Simulation summary

formula  symmetry  case  theory  calculated lowest direct band-gap energy E_dir [eV]
Y2Se2Te  I-4m2, no. 119  under 6 GPa  WC  0.279